Calculated properties

## SiO₂(101) surface in the α-cristobalite phase with a silanol number of 4.9 OH/nm² (single silanols), etch step (*O)3SiH + HF(g) + H2O(g) → (*O)2SiHF + *OH + H2O(g) (HF breaking the Si-O back bond, with H2O as the proton's relay), A_cell = 1.63 nm²
r²SCAN+rVV10 results
slab HOMO energy vs. vacuum before the reaction step: -8.08 eV
lowest unoccupied orbital energy of the initial slab on the absolute vacuum scale: -1.38 eV
transition-state shift in the cell's outward dipole moment, referenced to the surface before the step: 0.17 e Å

## H/Si(111) at a coverage of one H on every top-layer Si atom, etch step (*Si)SiI3 → *SiI + SiI2(g) (SiI2 leaving), A_cell = 1.15 nm²
r²SCAN+rVV10 results
remark: its k-points omit Γ, so the gap may be too wide
slab HOMO energy vs. vacuum before the reaction step: -5.29 eV
lowest unoccupied orbital energy of the initial slab on the absolute vacuum scale: -3.86 eV
highest occupied energy level of the slab relative to vacuum after the reaction step and removal of any gaseous product: -5.22 eV

## β-Si₃N₄(0001) with 6.0 × 10¹⁴ OH/cm² and 6.0 × 10¹⁴ NH/cm², etch step (*N)SiF3 + HF(g) + HF(g) → *NH + HF(g) + SiF4(g) (HF breaking the last Si-N back bond, with a second HF as the proton's relay; once the site has reacted with 2 HF), A_cell = 1.50 nm²
r²SCAN+rVV10 results
remark: one edge is a state of the slab's back; the product has a lower form; the surface is metastable, as it has a lower form
highest occupied energy level of the slab relative to vacuum after the reaction step and removal of any gaseous product: -6.17 eV
lowest unoccupied orbital energy ε_LUMO of the slab relative to E_vac (post-step, any volatile product removed): -1.53 eV